Computed values

crystal & space group & system & method & remark & result \\
\hline
aqueous conversion of [Ru(HO2)2(OH)2(H2O)2] (octahedral, triplet, ligand bound by 2 O, protonated at O ×2) to [Ru(HO2)2(OH)2(H2O)2] (octahedral, singlet, ligand bound by 2 O, protonated at O ×2) & - & ligand, in any protonation state: peroxide & ωB97M-V/SMD//B3LYP-D4 with no outer waters & not checked against measurements & standard Gibbs energy change (ΔG°, 25 °C) 8.9 kJ mol⁻¹ \\
Ti(CH3CH(CH2)O) adsorbed on Si/Ti-terminated C54-TiSi2(131) (axes a < b < c) & - & - & RPBE//rev-vdW-DF2 & the same calculation in rev-vdW-DF2 missed its lab check & energy of formation from Ti(s), CH4(g), H2O(g) and H2(g) 1.55 eV \\
the gas-phase dissociative ionization e⁻ + RhF(NH2) → Rh(NH2) + F⁺ + 2 e⁻ & - & - & ωB97M-V//ωB97X-D3(BJ) & not checked against measurements; a ground state's spin is unsure & thermochemical threshold at 0 K 21.61 eV \\
pair of neutral Zn and Ru atoms in vacuum & - & lowest electronic state identified & scalar-relativistic r2SCAN & - & energy of the next electron configuration found above the lowest at 0.3 Å separation 0.16 eV; energy of the next electron configuration found above the lowest at 0.4 Å separation 0.43 eV; energy of the next electron configuration found above the lowest at 0.45 Å separation 0.25 eV; energy of the next electron configuration found above the lowest at 0.5 Å separation 0.74 eV; energy of the next electron configuration found above the lowest at 1.4 Å separation 0.06 eV; energy of the next electron configuration found above the lowest at 1.5 Å separation 0.71 eV \\
non-crystalline InGaZnO4 & - & O atom (bonded to 3 Ga at 1.85 to 1.90 Å), defect-free, melt-quenched sample 2 & HSE06 on r2SCAN geometries & such values missed their lab check; a learned potential made the glass & C_Q(¹⁷O) 4.23 MHz \\
wurtzite AlN with 16.7% Zn and 16.7% Zr on the cation sublattice & - & (0001) film, 0% biaxial strain, one Al32Zn8Zr8N48 SQS & r2SCAN+rVV10 & not checked against measurements & unit-cell edge length a 3.221 Å; unit-cell edge c 5.060 Å \\
NiAl & Pm-3m, No. 221 & vacancy-assisted Si migration, Al-site species + V_Al pair, chemical-potential range cut off by elemental precipitation or spontaneous vacancies, stability against other compounds not imposed & DFT (r2SCAN) & this method missed its lab check; an upper bound; diffusion in real samples may be far faster & activation energy of diffusion with equilibrium vacancies, Ni-rich 2.88 eV; activation energy of diffusion with equilibrium vacancies, Al-rich 3.93 eV \\
the bcc Mo(110) / 7.1 Cl atoms per nm² / bcc W(110) junction & - & listed from the bottom up, strained by up to 0.3%, close-packed rows parallel & DFT (r2SCAN) & this method missed its lab check; an idealized interface; a lower structure may exist & work of separation at the weakest cut 1.43 J/m² \\